Calculated properties

InAu2Ge [No. 166] was studied in r²SCAN, where its free-carrier plasma energy without interband screening equals 9.07 eV, its minimum unscreened plasma energy over polarizations equals 8.37 eV, its lowest volume plasmon energy Ep equals 10.73 eV, its negative of the ratio of the real to the imaginary part of the permittivity at 633 nm equals 1.3, its solar absorptance αs (opaque) equals 15 % and its luminous transmittance T_lum for a 10 nm thin film equals 17 %.

Within r²SCAN, V3C2 [No. 167] is found to have a free-carrier plasma energy without interband screening of 3.63 eV, a minimum unscreened plasma energy over polarizations of 2.85 eV, a lowest volume plasmon energy Ep of 12.88 eV, a negative of the ratio of the real to the imaginary part of the permittivity at 633 nm of 0.02, a solar absorptance αs (opaque) of 41 % and a luminous transmittance T_lum for a 10 nm thin film of 21 %.

Within r²SCAN, Sc3ZnGa3Ge2 [P-62m] is found to have a free-carrier plasma energy without interband screening of 3.05 eV, a minimum unscreened plasma energy over polarizations of 2.95 eV, a lowest volume plasmon energy Ep of 15.24 eV, a solar absorptance αs (opaque) of 42 %, a luminous transmittance T_lum for a 10 nm thin film of 17 % and a hyperbolic bandwidth of 0.00 eV.

Zr6GeP2 [P-62m] was studied in r²SCAN, where its free-carrier plasma energy without interband screening equals 2.01 eV, its lowest volume plasmon energy Ep equals 18.12 eV, its negative of the ratio of the real to the imaginary part of the permittivity at 633 nm equals 0.21, its solar absorptance αs (opaque) equals 43 %, its luminous transmittance T_lum for a 10 nm thin film equals 22 % and its hyperbolic bandwidth equals 0.00 eV.

PtBaSb [No. 194] was studied in r2SCAN+rVV10, where its free-carrier plasma energy without interband screening equals 4.28 eV, its minimum unscreened plasma energy over polarizations equals 1.14 eV, its lowest volume plasmon energy Ep equals 2.92 eV, its optical transparency window width ΔE above the plasmon equals 0.00 eV, its negative of the ratio of the real to the imaginary part of the permittivity at 633 nm equals 0.40 and its solar absorptance αs (opaque) equals 50 %.

Within r²SCAN, ZrPdZn2 [P21/m] is found to have a free-carrier plasma energy without interband screening of 3.90 eV, a minimum unscreened plasma energy over polarizations of 3.71 eV, a lowest volume plasmon energy Ep of 13.83 eV, a negative of the ratio of the real to the imaginary part of the permittivity at 633 nm of 0.05, a solar absorptance αs (opaque) of 39 % and a luminous transmittance T_lum for a 10 nm thin film of 24 %.

Within r²SCAN, Zn4Cu4Ca3 [No. 71] is found to have a free-carrier plasma energy without interband screening of 5.51 eV, a minimum unscreened plasma energy over polarizations of 5.23 eV, a lowest volume plasmon energy Ep of 11.07 eV, a negative of the ratio of the real to the imaginary part of the permittivity at 633 nm of 1.9, a solar absorptance αs (opaque) of 21 % and a luminous transmittance T_lum for a 10 nm thin film of 40 %.

Sc8P3NS4 [R-3m] was studied in r²SCAN, where its free-carrier plasma energy without interband screening equals 3.78 eV, its minimum unscreened plasma energy over polarizations equals 3.38 eV, its lowest volume plasmon energy Ep equals 18.57 eV, its solar absorptance αs (opaque) equals 57 %, its luminous transmittance T_lum for a 10 nm thin film equals 60 % and its hyperbolic bandwidth equals 0.00 eV.

Within r²SCAN, Cr3Mo2V4 [No. 164] is found to have a free-carrier plasma energy without interband screening of 4.36 eV, a minimum unscreened plasma energy over polarizations of 4.19 eV, a lowest volume plasmon energy Ep of 10.63 eV, a solar absorptance αs (opaque) of 37 %, a luminous transmittance T_lum for a 10 nm thin film of 13 % and a hyperbolic bandwidth of 0.00 eV.

SnGaTi4C2 [No. 187] was studied in r²SCAN, where its free-carrier plasma energy without interband screening equals 3.73 eV, its minimum unscreened plasma energy over polarizations equals 2.75 eV, its lowest volume plasmon energy Ep equals 16.11 eV, its solar absorptance αs (opaque) equals 47 %, its luminous transmittance T_lum for a 10 nm thin film equals 25 % and its hyperbolic bandwidth equals 0.00 eV.

Sn3In4Ca2 [No. 12] was studied in r²SCAN, where its free-carrier plasma energy without interband screening equals 5.44 eV, its minimum unscreened plasma energy over polarizations equals 4.15 eV, its lowest volume plasmon energy Ep equals 11.84 eV, its negative of the ratio of the real to the imaginary part of the permittivity at 633 nm equals 0.93, its solar absorptance αs (opaque) equals 23 % and its luminous transmittance T_lum for a 10 nm thin film equals 17 %.

YSc2Zn2 [P4/mbm] was studied in r²SCAN, where its free-carrier plasma energy without interband screening equals 2.54 eV, its minimum unscreened plasma energy over polarizations equals 1.84 eV, its lowest volume plasmon energy Ep equals 12.72 eV, its negative of the ratio of the real to the imaginary part of the permittivity at 633 nm equals 0.60, its solar absorptance αs (opaque) equals 39 % and its luminous transmittance T_lum for a 10 nm thin film equals 42 %.

Sn3PdLa [No. 31] was studied in r²SCAN, where its free-carrier plasma energy without interband screening equals 3.03 eV, its minimum unscreened plasma energy over polarizations equals 2.05 eV, its lowest volume plasmon energy Ep equals 12.29 eV, its negative of the ratio of the real to the imaginary part of the permittivity at 633 nm equals 0.03, its solar absorptance αs (opaque) equals 39 % and its luminous transmittance T_lum for a 10 nm thin film equals 17 %.

Au2MgSr2 [No. 71] was studied in r²SCAN, where its free-carrier plasma energy without interband screening equals 4.50 eV, its minimum unscreened plasma energy over polarizations equals 3.84 eV, its lowest volume plasmon energy Ep equals 4.37 eV, its optical transparency window width ΔE above the plasmon equals 0.00 eV, its negative of the ratio of the real to the imaginary part of the permittivity at 633 nm equals 1.4 and its solar absorptance αs (opaque) equals 30 %.

Nb4Ta5Ti [No. 12] was studied in r²SCAN, where its free-carrier plasma energy without interband screening equals 5.73 eV, its minimum unscreened plasma energy over polarizations equals 5.52 eV, its lowest volume plasmon energy Ep equals 21.16 eV, its negative of the ratio of the real to the imaginary part of the permittivity at 633 nm equals 0.42, its solar absorptance αs (opaque) equals 31 % and its luminous transmittance T_lum for a 10 nm thin film equals 35 %.

ScPd2Al4 [Pnma] was studied in r²SCAN, where its free-carrier plasma energy without interband screening equals 4.29 eV, its minimum unscreened plasma energy over polarizations equals 2.24 eV, its lowest volume plasmon energy Ep equals 16.15 eV, its negative of the ratio of the real to the imaginary part of the permittivity at 633 nm equals 0.16, its solar absorptance αs (opaque) equals 39 % and its luminous transmittance T_lum for a 10 nm thin film equals 28 %.

LaBi2O6 [P-31m] was studied in r²SCAN, where its free-carrier plasma energy without interband screening equals 1.62 eV, its minimum unscreened plasma energy over polarizations equals 0.71 eV, its lowest volume plasmon energy Ep equals 10.07 eV, its interband threshold energy Eib equals 0.67 eV, its solar absorptance αs (opaque) equals 85 % and its luminous transmittance T_lum for a 10 nm thin film equals 92 %.

Within r²SCAN, AlNb2B6 [No. 191] is found to have a free-carrier plasma energy without interband screening of 5.67 eV, a minimum unscreened plasma energy over polarizations of 4.96 eV, a solar absorptance αs (opaque) of 41 %, a luminous transmittance T_lum for a 10 nm thin film of 20 %, a hyperbolic bandwidth of 0.00 eV and an average interband ε₂ between 800 and 2500 nm of 23.

Within r²SCAN, InIr2Ba2 [No. 15] is found to have a free-carrier plasma energy without interband screening of 2.60 eV, a minimum unscreened plasma energy over polarizations of 1.90 eV, a lowest volume plasmon energy Ep of 10.75 eV, a solar absorptance αs (opaque) of 52 %, a luminous transmittance T_lum for a 10 nm thin film of 27 % and a hyperbolic bandwidth of 0.00 eV.

Within r²SCAN, Y3Rh2PtSn3 [P-62m] is found to have a free-carrier plasma energy without interband screening of 3.59 eV, a minimum unscreened plasma energy over polarizations of 2.71 eV, a lowest volume plasmon energy Ep of 14.15 eV, a solar absorptance αs (opaque) of 49 %, a luminous transmittance T_lum for a 10 nm thin film of 23 % and a hyperbolic bandwidth of 0.00 eV.

CuSb [No. 194] was studied in r²SCAN, where its free-carrier plasma energy without interband screening equals 7.65 eV, its minimum unscreened plasma energy over polarizations equals 7.50 eV, its lowest volume plasmon energy Ep equals 15.43 eV, its negative of the ratio of the real to the imaginary part of the permittivity at 633 nm equals 1.6, its solar absorptance αs (opaque) equals 20 % and its luminous transmittance T_lum for a 10 nm thin film equals 24 %.

Ca8As5P [I-4] was studied in r2SCAN+rVV10, where its free-carrier plasma energy without interband screening equals 1.91 eV, its lowest volume plasmon energy Ep equals 14.29 eV, its solar absorptance αs (opaque) equals 69 %, its luminous transmittance T_lum for a 10 nm thin film equals 85 %, its hyperbolic bandwidth equals 0.00 eV and its average interband ε₂ between 800 and 2500 nm equals 10.

BiPu [No. 225] was studied in r2SCAN+rVV10, where its free-carrier plasma energy without interband screening equals 1.43 eV, its lowest volume plasmon energy Ep equals 10.59 eV, its solar absorptance αs (opaque) equals 59 %, its luminous transmittance T_lum for a 10 nm thin film equals 41 % and its average interband ε₂ between 800 and 2500 nm equals 16.

Within r²SCAN, Pd4Mg3Sc [No. 123] is found to have a free-carrier plasma energy without interband screening of 5.50 eV, a minimum unscreened plasma energy over polarizations of 2.76 eV, a lowest volume plasmon energy Ep of 8.52 eV, a negative of the ratio of the real to the imaginary part of the permittivity at 633 nm of 0.63, a solar absorptance αs (opaque) of 30 % and a luminous transmittance T_lum for a 10 nm thin film of 38 %.

Ca2Ir2Ga3Al [Cm] was studied in r²SCAN, where its free-carrier plasma energy without interband screening equals 4.74 eV, its minimum unscreened plasma energy over polarizations equals 2.62 eV, its lowest volume plasmon energy Ep equals 14.61 eV, its negative of the ratio of the real to the imaginary part of the permittivity at 633 nm equals 0.74, its solar absorptance αs (opaque) equals 41 % and its luminous transmittance T_lum for a 10 nm thin film equals 40 %.

Al6Ir5 [No. 71] was studied in r²SCAN, where its free-carrier plasma energy without interband screening equals 4.41 eV, its minimum unscreened plasma energy over polarizations equals 3.13 eV, its solar absorptance αs (opaque) equals 46 %, its luminous transmittance T_lum for a 10 nm thin film equals 23 % and its average interband ε₂ between 800 and 2500 nm equals 27.

Ga2AuNi2 [No. 127] was studied in r²SCAN, where its free-carrier plasma energy without interband screening equals 5.21 eV, its minimum unscreened plasma energy over polarizations equals 4.94 eV, its lowest volume plasmon energy Ep equals 14.22 eV, its solar absorptance αs (opaque) equals 43 %, its luminous transmittance T_lum for a 10 nm thin film equals 21 % and its hyperbolic bandwidth equals 0.00 eV.

Pd6RhMg [No. 123] was studied in r²SCAN, where its free-carrier plasma energy without interband screening equals 4.68 eV, its minimum unscreened plasma energy over polarizations equals 3.84 eV, its negative of the ratio of the real to the imaginary part of the permittivity at 633 nm equals 0.62, its solar absorptance αs (opaque) equals 29 %, its luminous transmittance T_lum for a 10 nm thin film equals 21 % and its hyperbolic bandwidth equals 0.00 eV.

Within r²SCAN, Ni3Sc2Si [No. 166] is found to have a free-carrier plasma energy without interband screening of 4.51 eV, a minimum unscreened plasma energy over polarizations of 3.67 eV, a lowest volume plasmon energy Ep of 16.83 eV, a negative of the ratio of the real to the imaginary part of the permittivity at 633 nm of 0.32, a solar absorptance αs (opaque) of 39 % and a luminous transmittance T_lum for a 10 nm thin film of 30 %.

Ta5Ge3 [No. 140] was studied in r²SCAN, where its free-carrier plasma energy without interband screening equals 4.03 eV, its minimum unscreened plasma energy over polarizations equals 3.89 eV, its lowest volume plasmon energy Ep equals 21.12 eV, its solar absorptance αs (opaque) equals 44 %, its luminous transmittance T_lum for a 10 nm thin film equals 25 % and its hyperbolic bandwidth equals 0.00 eV.

SnPd5Ti [No. 123] was studied in r²SCAN, where its free-carrier plasma energy without interband screening equals 2.46 eV, its lowest volume plasmon energy Ep equals 9.15 eV, its negative of the ratio of the real to the imaginary part of the permittivity at 633 nm equals 0.08, its solar absorptance αs (opaque) equals 37 %, its luminous transmittance T_lum for a 10 nm thin film equals 11 % and its hyperbolic bandwidth equals 0.00 eV.

AuAs [P42/mmc] was studied in r²SCAN, where its free-carrier plasma energy without interband screening equals 3.93 eV, its minimum unscreened plasma energy over polarizations equals 3.71 eV, its lowest volume plasmon energy Ep equals 0.83 eV, its interband threshold energy Eib equals 0.93 eV, its optical transparency window width ΔE above the plasmon equals 0.10 eV and its solar absorptance αs (opaque) equals 51 %.